Calculated properties

| compound | space group | case | theory | net magnetic moment μ [μB per atom] |
|---|---|---|---|---|
| Fe₆PtNi | Fm3̄m, #225 | (110) in-plane biaxial strain of +2.25% | r²SCAN | 2.2 |
| CoPt₆Fe₅ | Cmmm, #65 | at 10 GPa | OFR2 | 1.5 |
| RuFe₃Zn₄ | P4/mmm, #123 | in the RuFe₃Al₄ lattice | GGA-PBEsol | 0.8 |
| 1T-VTe2 | P-3m1 | spins ferromagnetic | rev-vdW-DF2 | 0.3 |